Simulation summary

RPBE predicts that diffusion of the interstitial H along the coincidence interface of Si-terminated NiSi2(111) with Ti-terminated TiN(111) (matched at 7:12 surface cells, rotated by 10.9°, TiN strained by -2.8% and -2.8%) (remark: the same calculation in r2SCAN missed its lab check; an idealized interface) has a defect segregation energy, E_seg, from the NiSi₂ bulk to the boundary (negative for attraction) of -1.82 eV. PBEsol on rescaled r2SCAN geometries predicts that one additional C atom incorporated in an amorphous Ti₃₅Si₂₂N₄₃ matrix (in one cell, at the most stable site, with nearby atoms Si 1.88, Ti 2.04, Ti 2.05, Ti 2.22, Ti 2.22 Å away, without zero-point energy) (remark: not checked against measurements; a site's energy may be too low, if the glass itself settled; a cell of the glass isn't fully settled; a most stable site has a host atom moved to another place, and a lower one may have been missed; a learned potential made the glass) has a solution energy at the most stable site per atom, relative to diamond of 0.37 eV. RPBE ΔSCF on r2SCAN+rVV10 geometries gives an F atom (in F5Mo; bonded to Mo; F-Mo 1.82 Å) of reacted MoF6 (split into F5Mo (on O and W) and F (on W)) on W(110), with half a layer of O in threefold hollows (2×1) (coverage 0.88 per nm²) (remark: not checked against measurements; other products may be lower) a F 1s binding energy shift relative to F bonded to Mo in gas-phase MoF₆ (work function of the adsorbate-free surface added) of -3.58 eV. RPBE on rescaled r2SCAN geometries gives a free-standing 0.84 nm thick (11-20) film of Pd2Al3 (space group P-3m1) (4 atomic layers, 300 K, current along [0001]) (remark: not checked against measurements) a width-normalized ballistic conductance of 6.25 G₀/nm, a conductance per unit cross-section in the ballistic limit of 0.566 ×10¹⁵ S/m², a ballistic conductance per area normalized to the bulk value of 1.24 and a CRTA conductivity divided by the bulk value at identical τ of 0.967. r2SCAN+rVV10 gives the band of the antisymmetric Si-C stretch of CH3 bonded to Si (mixed with the rock of CH3 bonded to Si; 2 modes per cell) at the reacting site after the step O-H* + SiMe3(NMe2) → O-SiMe3* + HNMe2 on hydroxylated m-HfO₂(001) (7.6 μ-OH per nm²) (computational cell 1.1 nm² in area) (remark: the product may have lower forms) an average bond length for the stretching mode of 1.869 angstrom, a k_∥ (Cartesian, interatomic, along the bond) of 14.7 eV/Å² and a contribution of the assigned motion to the band of 53 %. DLPNO-CCSD(T)/CBS//B3LYP-D4 plus ωB97M-V/SMD solvation gives the aqueous reaction H2O2 + Ga(OH)2(NHGaF2(H2O))(H2O) → GaF2(OOH)(H2O) + Ga(OH)2(NH2)(H2O) (undissociated molecules at 1 mol/L in pure water, no explicit solvent) (remark: checked against only a few measurements) a ΔG of reaction (25 °C) of 10.0 kJ mol⁻¹. rev-vdW-DF2 gives the conversion 2 HgI₂ (solid) → Hg₂I₄ (gas) (layered, space group P42/nmc, Z = 8 per primitive cell) (remark: this method missed its lab check on differences between like compounds) a vibrational zero-point energy of the vapour relative to the solid of -1.3 kJ mol⁻¹. r2SCAN+rVV10 on r2SCAN geometries predicts that cleavage fracture on (110) planes in AlN (space group F4̄3m, cubic) (cleaved between atomic layers 1.54 Å apart, each surface terminated by both Al and N) (remark: not checked against measurements) has a relaxed cleavage energy (sum over both faces, 1×1 cell) of 5.48 J/m², an unrelaxed cleavage energy (total for both faces) of 6.66 J/m² and an ideal cleavage strength (rigid separation, estimated at the opening where the r2SCAN stress peaks) of 46.6 GPa. HSE06-D3(BJ) on r2SCAN+rVV10 geometries gives one N atom on free-standing monolayer h-BN with a divacancy (remark: r2SCAN+rVV10 missed the one such barrier measured; bonds of the sheet break open; the top is no saddle, but the path's highest minimum; only between two bound sites, not for getting free; leaving the opening costs more; changing places with one of the sheet's atoms may be far easier; partly strain, at r2SCAN+rVV10's lattice constant) a penetration barrier through the sheet from the landing site of 0.00 eV. PBEsol on r2SCAN geometries predicts that gold on the niobium site (Au_Nb) in NbC (space group Fm3̄m, cubic) (remark: not checked against measurements; the ideal crystal is unstable in this method) has a heat of solution of gold (references: bulk Au and bulk Nb) of 6.80 eV. r2SCAN+rVV10 gives a gain peak (mostly the antisymmetric deformation of CH3 bonded to C) in the infrared difference spectrum (after less before, reacting groups only, field normal to the surface, 20 cm-1 line width) of the step ZnEt* → Zn* + Et* (earlier: ZnEt2 dissociates at its bond to Et) on clean (0001) surface of ruthenium (computational cell 1.0 nm² in area) (remark: such values missed their lab check in r2SCAN+rVV10; the product may have lower forms) a harmonic frequency of 1465 cm-1. r2SCAN gives the silicon–scandium complex (Si_Zr–Sc_Zr) in monoclinic ZrO₂ (space group P2₁/c, monoclinic) (charge -1, C1 symmetry, local vibrational mode: the 2nd highest of 3) a fractional contribution to the kinetic energy of the mode from one oxygen atom located 1.65 Å from the defect silicon of 0.36, a fractional contribution to the kinetic energy of the mode from one oxygen atom located 1.66 Å from the defect silicon of 0.26, a fractional contribution to the kinetic energy of the mode from one oxygen atom located 1.64 Å from the defect silicon of 0.22 and a mode kinetic energy fraction on the defect Si of 0.12. r2SCAN predicts that the vacancy–scandium complex (V_Ca–Sc_Ca) in alpha-CaF₂ (lowest-energy structure on the migration pathway) (remark: not checked against measurements) has a min eig(P_ij), elastic dipole tensor, q = -1, E_F − E_VBM = 0 (positive for expansion) of -0.6 eV, a middle principal elastic dipole moment at charge -1, Fermi level at VBM (sign convention: positive expands the crystal) of 1.3 eV and a most positive principal value of the elastic dipole tensor for charge state -1, Fermi level pinned at the VBM (positive for an expansive defect) of 1.7 eV. r2SCAN+rVV10//rev-vdW-DF2 predicts that the reaction Co(CH2CHCH2)(CO)3* → Co(CH2CHCH)(CO)3* + H* on Si-terminated CoSi2(111) precovered with 5.4 CH3 per nm² (1.49 nm² cell) (remark: the same calculation in rev-vdW-DF2 missed its lab check on clean surfaces' barriers; the surface itself rearranges) has a forward activation barrier from the adsorbed reactant of 1.36 eV. RPBE on r2SCAN geometries predicts that the Al primary knock-on atom (PKA) in AlSb (space group F4̄3m, cubic) (E_PKA = 14.3 eV, single run, coordination 4 Sb, 144-atom box, 0 K, recoil angle ≈3° to [100] and 53° to a PKA-to-neighbor bond vector, impact parameter b = 2.0 Å for Sb 4.7 Å ahead) (remark: not checked against measurements) has a maximum potential energy along the trajectory relative to the perfect crystal of 10.58 eV. HSE06 gives C on N's site next to C on Si's site in beta-Si3N4 (space group P63/m) (in its lowest form at each charge) (remark: the supercell may bias an open shell's anisotropy; not checked against measurements) a rate of change of formation energy with (001) in-plane biaxial tensile strain at charge 0 of 116 meV/%, a rate of change of the formation energy with uniaxial-stress tensile strain along [100], q = 0, lowest value over orientations of 11 meV/% and a highest slope of formation energy vs. tensile strain among defect orientations, uniaxial stress along [100], charge 0 of 51 meV/%. r2SCAN+rVV10 on rescaled PBEsol geometries gives adsorbed atomic B on the (111) surface of Cu (space group Fm-3m) (unreconstructed, with the A step (close-packed, with a square microfacet), on the vicinal (557) surface with terraces 12.4 Å wide, one B per 7.6 Å of step, with B at the step, bonded to 2 Cu of the step's foot and 2 Cu of the step's edge) (remark: not checked against measurements) an E − E(most stable terrace site) of -1.13 eV. HSE06 predicts that Si on Ga's site with added H near the interface of Al2O3 on GaN(0001) (6.1 Å into the GaN from interface 1, the Ga face, (0001), of GaN against Al2O3) (remark: one site in one model; a metastable level; the passivant doesn't stay bonded at the defect; this method missed its lab check) has a trap energy E_T − E_V for the +1/0 transition, with respect to the GaN valence band of 1.39 eV. TASK predicts that Se on Si's site near the interface of pseudomorphic Si0.75Ge0.25 on Si(001) (depth 2.0 Å in Si (interface 1), site coordinated by 4 Si) (remark: one site in one model; the same calculation in HSE06 missed its lab check) has an effective correlation energy U for defect charge q = +1 of 0.40 eV. r2SCAN+rVV10 predicts that Y-doped tetragonal (P42/nmc) ZrO₂ with Y on 12.5% of cation sites and compensating vacancies on 3.12% of O sites (on a (001) polar-phase template at 0% epitaxial strain, in its own energetically favored orientation, one Zr₂₈Y₄O₆₂ quasirandom configuration) (remark: the tetragonal cell is distorted, and is tetragonal only on average) has a CN_eff(Y) of 7.5, a mean interatomic distance from Y to its bonded neighbors of 2.332 angstrom, a CN_eff(Zr) of 6.5, a mean interatomic distance from Zr to its bonded neighbors of 2.152 angstrom, a CN_eff(O) of 3.4 and a mean interatomic distance from O to its bonded neighbors of 2.169 angstrom. HSE06 + one-dimensional multiphonon theory gives boron on the silicon site (B_Si) in sinoite (Si₂N₂O) (total magnetization (μB): 1 for q = 0, 0 for q = -1) (remark: from an extrapolated curve; near or past the s-wave limit, so it only shows fast capture; depends on where the coupling is taken; such values missed their lab check badly, and real capture can be far faster) a direct nonradiative multiphonon hole capture cross section at T = 300 K, initial charge state -1 of 3e-12 cm², a direct nonradiative multiphonon hole capture cross section at T = 150 K, initial charge state -1 of 5.9e-12 cm², a direct nonradiative multiphonon hole capture cross section at T = 450 K, initial charge state -1 of 2.2e-12 cm², a C_p (300 K, direct multiphonon capture, defect charge q = -1 before capture) of 2.3e-05 cm³/s and an apparent activation energy E_σ for hole capture at charge -1, from the cross-section near 300 K of -0.02 eV. HSE06 on r2SCAN geometries gives a Ga atom (bonded to 4 O; 3.80 Å from the defect) at interstitial H (charge +1; as a hydroxyl; nearest metals Zn at 2.4 Å, Zn at 2.4 Å, In at 2.5 Å, In at 2.6 Å and Ga at 2.7 Å) in amorphous In-Ga-Zn oxide (In:Ga:Zn = 2:1:2) (remark: such values missed their lab check; a learned potential made the glass) a ⁷¹Ga quadrupolar coupling constant C_Q of -17.4 MHz. r2SCAN on HSE06 geometries predicts that N on O's site next to N on O's site in hexagonal La2O3 (space group P-3m1) (charge +1, spin 1/2, on the O site with 6 La at a mean 2.73 Å and the O site with 4 La at a mean 2.39 Å, about Cs symmetry, nucleus: La with 2 N at 2.34 to 2.70 Å and 5 O at 2.35 to 3.01 Å, 2.7 Å from the atom with the most spin, mean of 2 alike) (remark: this charge is never the stable one; the isotropic part lacks core polarization) has an A_iso(¹³⁹La) of 1.12 MHz and an anisotropic ¹³⁹La hyperfine coupling constant b (A∥ = a + 2b) of 5.11 MHz. binary-encounter-Bethe (BEB) theory on Hartree-Fock orbitals with an ωB97M-V threshold gives gaseous Cr(CO)5(NCMe) (name: (acetonitrile)pentacarbonylchromium) (remark: not checked against measurements; its ionization threshold is unsure) an electron collisional ionisation rate coefficient in a Maxwellian plasma with kT_e = 2 eV of 9.9e-16 m³/s, an electron collisional ionisation rate coefficient in a Maxwellian plasma with kT_e = 3 eV of 5.1e-15 m³/s, an electron collisional ionisation rate coefficient in a Maxwellian plasma with kT_e = 5 eV of 2.6e-14 m³/s and an electron collisional ionisation rate coefficient in a Maxwellian plasma with kT_e = 10 eV of 1.3e-13 m³/s.